According to BEEF-vdW, on RPBE's structures, the (10-10) surface of Au2CdBi (space group P-6m2) has an adsorption energy of H by BEEF-vdW of 0.49 eV, an adsorption energy of CO by BEEF-vdW of -0.09 eV and an adsorption energy of H less that of CO by BEEF-vdW of 0.58 eV.